crystal	space group	system	functional	remark	energy of substitution [eV]
Ta4FeP	P4/mcc	Nb substituting for Ta, 1 in 16	DFT (LDA)	doubtful: it includes the strain energy of another functional's geometry	0.02
zinc-blende ZnS	F-43m	B substituting for Zn, 1 in 27	DFT-r2SCAN	doubtful	3.92
monoclinic LiSrBO₃	P2₁/c	Si_B defect, 1 in 4	DFT-HSE06	-	1.98
monoclinic Si₆C₅Ge	Pm	N_C defect (site 3 of 5), 1 in 10	DFT (LDA)	doubtful: it includes the strain energy of another functional's geometry	-0.87
B2 CoAl	Pm-3m	As substituting for Co, 1 in 16	DFT-r2SCAN	-	3.27
rhombohedral Mg₂Zn₂S₃Se	R3m	Ga_Zn defect (next to 4 S), 1 in 8	SevenNet-l3i5 (machine-learned potential)	-	0.60
wurtzite-derived magnesium germanium nitride	-	Ti_Ge defect, 1 in 8	DFT-HSE06	-	-2.79
L12 titanium trialuminide	Pm-3m	Co_Ti defect, 1 in 8	r2SCAN+rVV10	-	1.58
MgNi4Ga3	R-3m	Si substituting for Ga (8-fold site), 1 in 12	DFT-r2SCAN	-	-0.24
tetragonal BaLaSb	I4/mmm	Sn_Sb defect, 1 in 10	DFT-PBEsol	-	0.82
monoclinic TiNb₂C₂	C2/c	Zr_Ti defect, 1 in 6	PET-OMat-S (machine-learned potential)	-	0.23
beta-W-type Nb₃In	-	Hf_In defect, 1 in 8	DFT-r2SCAN	-	-0.14
4H-SiC	P63mc	Ni substituting for Si (site 2 of 2), 1 in 16	WC	doubtful: it includes the strain energy of another functional's geometry	4.09
orthorhombic Cd₂HgSe₃	Imm2	As_Hg defect, 1 in 5	PBEsol+D3	doubtful: it includes the strain energy of another functional's geometry	1.77
trigonal TaSn₃SSe₇	P3m1	Nb_Ta defect, 1 in 4	HSE06+D3(BJ)	-	-0.09
In3PAs2	Pm	S substituting for P (site 1 of 2), 1 in 4	r2SCAN+rVV10	doubtful	-0.08
orthorhombic Hg₂Zn₅Se₇	Imm2	Al_Hg defect, 1 in 4	MACE-MPA-0 (machine-learned potential)	-	-0.83
orthorhombic Sr₃Pd	Cmcm	Ba_Sr defect (14-fold site), 1 in 18	DFT-PBEsol	-	0.05
B3Si	Imma	Se substituting for Si (site 1 of 2), 1 in 16	DFT (LDA)	doubtful: it includes the strain energy of another functional's geometry	0.43
orthorhombic Ag₂ClF₂	Fddd	Te_Cl defect, 1 in 6	DFT-r2SCAN	-	1.03
orthorhombic Pd₂B	Pnnm	Al_Pd defect, 1 in 16	DFT-r2SCAN	-	0.80
orthorhombic KInS	Cmcm	Se_S defect, 1 in 12	MACE-MPA-0+D3(BJ) (machine-learned potential)	-	0.24
2H-tantalum disulphide	P6₃/mmc	Pb_Ta defect, 1 in 8	PET-OMAD-S (machine-learned potential)	doubtful: it includes the strain energy of another functional's geometry	5.12
hexagonal BaPtCu	P-6m2	Ni_Pt defect, 1 in 8	DFT-r2SCAN	-	1.88
monoclinic TaNO	C2/m	Na_Ta defect (next to 4 N and 2 O), 1 in 16	optPBE-vdW	doubtful: it includes the strain energy of another functional's geometry	6.51
B-diniobium pentoxide	-	vanadium-for-Nb substitution, 1 in 8	DFT-r2SCAN	-	1.77
Cu2ZnSnS4	I-42m	Zr substituting for Zn, 1 in 4	AM05	doubtful: it includes the strain energy of another functional's geometry	-0.55
tetragonal YRu₄P₂	P4₂/mnm	Fe_Ru defect, 1 in 16	DFT-PBEsol	-	0.00
monoclinic NbMoGe₄	C2/m	vanadium-for-Mo substitution, 1 in 6	DFT-PBEsol	-	0.08
tetragonal Ti₃Mn₂	P4/mmm	Re_Mn defect (site 1 of 2), 1 in 16	MACE-MPA-0 (machine-learned potential)	-	0.12
rhombohedral Li₂BaMg₂Si₂	R-3m	Au_Li defect, 1 in 14	DFT-HSE06	-	-0.31
L12 PdCu3	Pm-3m	Y substituting for Pd, 1 in 8	r2SCAN+SOC	-	0.84